DFT results

Crystal, Case, Functional, Remark, "Log10 of the net rate per site in s⁻¹, ignoring competing reactions (150 °C)", "Log10 of the net rate per site in s⁻¹, ignoring competing reactions (250 °C)", "Log10 of the net rate per site in s⁻¹, ignoring competing reactions (350 °C)"
a-SiO2 with a surface OH coverage of 4.1 per nm², "reaction O-H* + Hf(NMe2)4 → O-Hf(NMe2)3* + HNMe2 (Hf(NMe2)4 = tetrakis(dimethylamido)hafnium) at a full inhibitor layer of methanesulfonic acid (bound by MeSO3H + OH* → CH3SO3* + H2O; 3.4 per nm²), less one molecule per cell,, in-plane cell area 1.45 nm², pressure of the gas 10 Pa", transition-state theory on optB88-vdW//r2SCAN+rVV10, not checked against measurements; an unconfirmed saddle; one patch of a glass that a learned potential made; the slab has a lower form; with estimated vibrations, 4.1, 3.5, 2.2